First-principles data

A 2D slab of CdI2 was studied in PET-OMat-S (machine-learned potential), where its average in-plane Young's modulus of the sheet equals 18.82 N/m. Within PBE, a 2D slab of MoSSe is found to have an average in-plane Young's modulus of the sheet of 112.8 N/m. A 2D slab of SnScSbTe4 was studied in r2SCAN, where its average in-plane Young's modulus of the sheet equals 79.09 N/m. A sheet of Li3ScGa2S6 was studied in PBEsol, where its average in-plane Young's modulus of the sheet equals 18.77 N/m. A 2D slab of MgSnO2 was studied in r2SCAN, where its average in-plane Young's modulus of the sheet equals 51.43 N/m. A sheet of WTe2 was studied in SCAN, where its average in-plane Young's modulus of the sheet equals 94.96 N/m. A 2D slab of CdSiCl6 was studied in MACE-MPA-0 (machine-learned potential), where its average in-plane Young's modulus of the sheet equals 17.36 N/m. A 2D slab of GaInSe2 was studied in LDA, where its average in-plane Young's modulus of the sheet equals 62.66 N/m. Within PET-OMat-S (machine-learned potential), a sheet of Ge is found to have an average in-plane Young's modulus of the sheet of 32.24 N/m. Within PBE, a sheet of WS2 is found to have an average in-plane Young's modulus of the sheet of 138.7 N/m. Within MACE-MPA-0 (machine-learned potential), a 2D slab of PdTe2 is found to have an average in-plane Young's modulus of the sheet of 34.21 N/m. Within PET-MAD-S 1.6+D3(BJ) (machine-learned potential), a 2D slab of ZrNBr is found to have an average in-plane Young's modulus of the sheet of 132.2 N/m. Within r2SCAN, a 2D slab of NbS2Cl2 is found to have an average in-plane Young's modulus of the sheet of 56.96 N/m. A 2D slab of PbBr2 was studied in PET-OMAD-S (machine-learned potential), where its average in-plane Young's modulus of the sheet equals 12.56 N/m. A 2D slab of SnO2 was studied in LDA, where its average in-plane Young's modulus of the sheet equals 128.0 N/m. Within Stillinger-Weber (force field), a 2D slab of MoSeTe is found to have an average in-plane Young's modulus of the sheet of 88.77 N/m.